Calculated properties

Al<sub>3</sub>Ga<sub>4</sub>As<sub>7</sub> (space group Cm), Vac<sub>Ga</sub><sup>0</sup> defect (site 4 of 4), 42-atom simulation cell by PBEsol => maximum site-projected spin moment 0.096 Bohr magnetons
Al<sub>2</sub>SeS, As<sub>Se</sub> defect in a sheet, on 1 of 9 sublattice sites by PBEsol => maximum site-projected spin moment 0.230 Bohr magnetons
Al<sub>4</sub>CuZnO<sub>8</sub> (space group F-43m) by r2SCAN => maximum site-projected spin moment 0.650 Bohr magnetons
CrSiTe<sub>3</sub> (space group R-3), 2D slab, 1L by PBE => maximum site-projected spin moment 2.835 Bohr magnetons
CrO<sub>2</sub>, (001) slab, slab thickness of about 7 Å by r2SCAN+rVV10 => maximum site-projected spin moment 2.771 Bohr magnetons
Zr2SSe2Te (space group P3m1), Ta substituting for Zr (6-fold site), 1 in 8 by r2SCAN => maximum site-projected spin moment 0.322 Bohr magnetons
CrVO<sub>2</sub>Br<sub>2</sub>, 2D slab by PBE+rVV10L+U => maximum site-projected spin moment 3.129 Bohr magnetons
MnPS3 (space group C2/m), sheet, 1 layer by LDA (remark: not the ground state) => maximum site-projected spin moment 4.427 Bohr magnetons
Mo<sub>2</sub>ZrO<sub>8</sub>, Nb<sub>Mo</sub> defect in a sheet, 25% Nb-doped by PBE (remark: doubtful: the cells may differ in a second way, such as a distortion that only some of them made, so their differences needn't come from the stated change) => maximum site-projected spin moment 0.592 Bohr magnetons
CrPSe<sub>4</sub> (space group C2/m), 2D slab, 2-layer-thick film by LDA => maximum site-projected spin moment 2.613 Bohr magnetons
VMnN<sub>2</sub> (space group R-3m), (11-20) face, 7.2 Å thick film by PBE (remark: doubtful) => maximum site-projected spin moment 3.036 Bohr magnetons
TiMoS<sub>3</sub>Te (space group P3m1) by PBE+D3(BJ) => maximum site-projected spin moment 0.202 Bohr magnetons
galaxite (Al<sub>2</sub>MnO<sub>4</sub>) by PBE => maximum site-projected spin moment 3.865 Bohr magnetons; vs experimental value: ordered moment 3.7 μB (spinel, for Mn, neutron diffraction)
Sn<sub>2</sub>Se<sub>3</sub>S, Ga<sub>Sn</sub> defect (next to 6 Se) in a sheet, on 1 of 12 sublattice sites by PBE => maximum site-projected spin moment 0.053 Bohr magnetons
ZnCdSiO<sub>4</sub> (space group I2<sub>1</sub>2<sub>1</sub>2<sub>1</sub>), Al<sub>Si</sub> defect, on 1 of 4 sublattice sites by PBE+D3 => maximum site-projected spin moment 0.181 Bohr magnetons
NbTaV<sub>2</sub>O<sub>8</sub> (space group C222) by r2SCAN => maximum site-projected spin moment 1.815 Bohr magnetons
MgO, (10-10) slab, thickness of about 14 Å, with substitution of the outermost Mg by Ni by PBEsol => maximum site-projected spin moment 1.446 Bohr magnetons
MnTiSr<sub>2</sub>O<sub>6</sub> (space group P4/mmm) by rSCAN => maximum site-projected spin moment 2.708 Bohr magnetons
VHfN<sub>2</sub> (space group P-6m2), (11-20) face, 3.6 Å thick film by PBEsol (remark: doubtful) => maximum site-projected spin moment 0.921 Bohr magnetons
orthorhombic MnYO<sub>3</sub>, (100) face, 11.2 Å thick film by PBEsol => maximum site-projected spin moment 3.070 Bohr magnetons
CsH<sub>2</sub>PO<sub>4</sub> (space group P2<sub>1</sub>/m), Vac<sub>Cs</sub><sup>0</sup> defect, 32-atom simulation cell by PBEsol (remark: doubtful: the cell's symmetry or starting geometry may have kept it from a lower structure) => maximum site-projected spin moment 0.129 Bohr magnetons
MnLi<sub>2</sub>Cl<sub>4</sub> (space group Fmmm) by revPBE => maximum site-projected spin moment 4.558 Bohr magnetons
Bi<sub>2</sub>YO<sub>4</sub>Cl (space group P4/mmm), Sn<sub>Bi</sub> defect, on 1 of 8 sublattice sites by PBE (remark: doubtful) => maximum site-projected spin moment 0.323 Bohr magnetons
ilmenite TiNiO<sub>3</sub> by PBE => maximum site-projected spin moment 1.518 Bohr magnetons; vs experimental value: ordered moment 2.3 μB (for Ni, neutron diffraction)